Computed values

* PbV3O6(PO4) (Pna21, no. 33): r2SCAN+U computed band gap Eg 1.15 eV